Calculated properties

PtSrSb$_2$ in Cmmm
functional: PBEsol
volume per atom: 26.6 A^3/atom

IrRhPt10 in C2/m
functional: HSE12
volume per atom: 14.9 A^3/atom

Hg$_2$Cd$_3$MgS$_6$ in P3m1
functional: SevenNet-l3i5+D3(BJ) (machine-learned potential)
volume per atom: 25.0 A^3/atom

MgPb$_2$SSe$_2$ in Imm2, under uniaxial strain of +0.75% in the [100] direction
functional: r2SCAN
volume per atom: 25.7 A^3/atom